Computed values

Sc4InAl [P-6m2, #187]
functional: HSE06
elastic modulus C33: 147.6 GPa
elastic modulus C44: 51.01 GPa
Poisson's ratio (Voigt–Reuss–Hill average): 0.258
longitudinal acoustic velocity (polycrystalline average): 5.692 km/s
shear sound speed (polycrystalline): 3.250 km/s
Debye temperature from elastic constants: 382.3 K

WRuCoPt [Pmmm, #47]
functional: HSE06
remark: without LO-TO splitting
highest-frequency Γ mode without LO–TO splitting: 246 1/cm